1. hexagonal CsS₂Sc in P6₃/mmc: DFT-LDA enthalpy of formation -1.9 eV atom⁻¹